Simulation summary

gaseous XeF3, name: xenon trifluoride by ωB97M-V without VV10//ωB97X-D3(BJ) (remark: not checked against measurements) => mean static electronic polarisability 6.87 Å³
gaseous Al(iPr)Cl, name: chloro(isopropyl)aluminium by ωB97M-V without VV10//ωB97X-D3(BJ) (remark: not checked against measurements) => mean static electronic polarisability 13.5 Å³
gaseous Zn(NHMe), name: (methylamido)zinc by ωB97M-V without VV10//ωB97X-D3(BJ) (remark: not checked against measurements) => mean static electronic polarisability 9.22 Å³
gaseous CCl, name: chloromethylidyne radical by ωB97M-V without VV10//ωB97X-D3(BJ) (remark: not checked against measurements) => mean static electronic polarisability 3.99 Å³
gaseous SnH(OH)3, name: hydridotrihydroxotin by ωB97M-V without VV10//ωB97X-D3(BJ) (remark: not checked against measurements) => mean static electronic polarisability 7.43 Å³
gaseous Pt(CO)2(OH2), name: aquadicarbonylplatinum by ωB97M-V without VV10//ωB97X-D3(BJ) (remark: not checked against measurements) => mean static electronic polarisability 11.5 Å³
gaseous IrOCl2, name: dichlorooxoiridium by ωB97M-V without VV10//ωB97X-D3(BJ) (remark: not checked against measurements) => mean static electronic polarisability 10.4 Å³
gaseous thd, name: the neutral radical of the 2,2,6,6-tetramethyl-3,5-heptanedionato ligand by ωB97M-V without VV10//ωB97X-D3(BJ) (remark: not checked against measurements) => mean static electronic polarisability 20.9 Å³
gaseous SnH3(CF3), name: trihydrido(trifluoromethyl)tin by ωB97M-V without VV10//ωB97X-D3(BJ) (remark: not checked against measurements) => mean static electronic polarisability 8.41 Å³
gaseous ReO3H, name: hydridotrioxorhenium by ωB97M-V without VV10//ωB97X-D3(BJ) (remark: not checked against measurements) => mean static electronic polarisability 6.79 Å³
gaseous GeMe2F2, name: difluorodimethylgermane by ωB97M-V without VV10//ωB97X-D3(BJ) (remark: not checked against measurements) => mean static electronic polarisability 8.02 Å³
gaseous GeCl2(C2H4), name: dichloro(ethylene)germanium by ωB97M-V without VV10//ωB97X-D3(BJ) (remark: not checked against measurements) => mean static electronic polarisability 13.3 Å³
gaseous FeBr(CO)4, name: bromotetracarbonyliron by ωB97M-V without VV10//ωB97X-D3(BJ) (remark: not checked against measurements) => mean static electronic polarisability 16.3 Å³
gaseous GeMe(OMe)2, name: dimethoxo(methyl)germanium by ωB97M-V without VV10//ωB97X-D3(BJ) (remark: not checked against measurements) => mean static electronic polarisability 12.2 Å³
gaseous Co(SiH3)(CO)3, name: tricarbonyl(silyl)cobalt by ωB97M-V without VV10//ωB97X-D3(BJ) (remark: not checked against measurements) => mean static electronic polarisability 15.7 Å³
gaseous TiCl3I, name: trichloroiodotitanium by ωB97M-V without VV10//ωB97X-D3(BJ) (remark: not checked against measurements) => mean static electronic polarisability 17.2 Å³
gaseous Ir(OH)3, name: trihydroxoiridium by ωB97M-V without VV10//ωB97X-D3(BJ) (remark: not checked against measurements) => mean static electronic polarisability 7.93 Å³
gaseous AsH2(iPr), name: isopropylarsine by ωB97M-V without VV10//ωB97X-D3(BJ) (remark: not checked against measurements) => mean static electronic polarisability 10.8 Å³
gaseous Mo(PhEt)(CO)3, name: tricarbonyl(ethylbenzene)molybdenum by ωB97M-V without VV10//ωB97X-D3(BJ) (remark: not checked against measurements) => mean static electronic polarisability 26.3 Å³
gaseous MoCpF, name: (cyclopentadienyl)fluoromolybdenum by ωB97M-V without VV10//ωB97X-D3(BJ) (remark: not checked against measurements) => mean static electronic polarisability 13.0 Å³
gaseous ZnCl2(PMe3), name: dichloro(trimethylphosphine)zinc by ωB97M-V without VV10//ωB97X-D3(BJ) (remark: not checked against measurements) => mean static electronic polarisability 17.5 Å³
gaseous AlMe2(NHtBu), name: (tert-butylamido)dimethylaluminium by ωB97M-V without VV10//ωB97X-D3(BJ) (remark: not checked against measurements) => mean static electronic polarisability 16.6 Å³
gaseous WO2H(OiPr), name: hydrido(isopropoxo)dioxotungsten by ωB97M-V without VV10//ωB97X-D3(BJ) (remark: not checked against measurements) => mean static electronic polarisability 12.8 Å³
gaseous Mo(CO)(CNMe), name: carbonyl(methyl isocyanide)molybdenum by ωB97M-V without VV10//ωB97X-D3(BJ) (remark: not checked against measurements; a ground state's spin is unsure) => mean static electronic polarisability 16.6 Å³